Computed values

Al7GaN8 (#8), point defect B_N, ordered alloy, Wyckoff 4b, NN: 3 Al + 1 Ga, d_avg = 1.90 Å
functional: r2SCAN
remark: the spin is unsure; this charge state isn't settled
local magnetic moment on the B atom in charge state +1, within its PAW sphere: 0.91 Bohr magnetons
local magnetic moment on the B atom in charge state 0, within its PAW sphere: 0.61 Bohr magnetons
local magnetic moment on the B atom in charge state -1, within its PAW sphere: 0.31 Bohr magnetons